[DFT (r2SCAN)] La2YLuO6 [R3], neutral Lu interstitial, 30-atom cell: calculated occupied-unoccupied gap = 0.000 eV
[DFT (r2SCAN)] Ba2SrNBi [P4/mmm], neutral V_Sr center, 30-atom cell: calculated occupied-unoccupied gap = 0.000 eV
[hybrid DFT (HSE06)] Sb4Te3 [C2/m]: calculated occupied-unoccupied gap = 0.020 eV
[DFT (PBEsol)] Cu3VS3Se [R3m], Cl_S center, 1 in 12: calculated occupied-unoccupied gap = 0.000 eV
[DFT (r2SCAN)] CsScHgF6 [P312], O_F center, 16.7% O: calculated occupied-unoccupied gap = 1.578 eV
[DFT (LDA)] PtSe2 [R-3m], Rh_Pt center, 1 in 8: calculated occupied-unoccupied gap = 0.000 eV
[HISS] YSc3Al2N6 [P2/m], neutral Al vacancy, 24-atom cell: calculated occupied-unoccupied gap = 0.762 eV, total magnetization of the cell = 3 μ_B, largest local magnetic moment (spin contribution) = 0.653 μ_B
[DFT (LDA)] In4Ga4Se7Te [Pm], Hg_In center (site 1 of 4), 1 in 8: calculated occupied-unoccupied gap = 0.000 eV
[DFT (r2SCAN)] TaNbP2 [Pc], neutral Nb_i center, 32-atom cell: calculated occupied-unoccupied gap = 0.000 eV
[PBEsol+D3(BJ)] LuAl3C3 [P63/mmc]: calculated occupied-unoccupied gap = 0.000 eV
[DFT (LDA)] Zn7S4Te3 [R3m], Sb substituting for Te (site 1 of 3), 1 in 9: calculated occupied-unoccupied gap = 0.000 eV
[DFT (PBEsol)] SnGe2Te3 [Cm], C_Ge center (site 4 of 4), 1 in 12: calculated occupied-unoccupied gap = 0.030 eV